Computed values

Ru5Rh (C2/m), +1.6% biaxial strain in the (001) plane | r2SCAN | longest distance from Rh to its first shell of neighbours 2.763 Å | strain normal to the (001) plane -0.729 %
Fe2RhCo (Cmcm), -1.5% biaxial strain in the (001) plane | PBE | longest distance from Rh to its first shell of neighbours 2.910 Å | strain normal to the (001) plane 1.242 %
Pd₂Rh (C2/m, monoclinic), -2.25% [100] uniaxial strain | PBE | longest distance from Rh to its first shell of neighbours 2.808 Å | mean transverse strain 0.784 %
Al₈CuRh₂Ti (Cmmm, orthorhombic), +3% [001] uniaxial strain | PBE | longest distance from Rh to its first shell of neighbours 2.710 Å | mean transverse strain -0.323 %
PtRhO₄ (Cmmm, orthorhombic) | PBEsol | longest distance from Rh to its first shell of neighbours 1.974 Å
alpha-Bi₂Rh, +3% biaxial strain parallel to (001) | r2SCAN | longest distance from Rh to its first shell of neighbours 2.843 Å | strain normal to the (001) plane -2.264 %
RhSi (P21/c), -2.25% biaxial strain in the (001) plane | PBE | longest distance from Rh to its first shell of neighbours 3.136 Å | strain normal to the (001) plane 3.133 %
RhRu₂ (Cmcm, orthorhombic), -1.6% [100] uniaxial strain | r2SCAN | longest distance from Rh to its first shell of neighbours 2.733 Å | mean transverse strain 0.393 %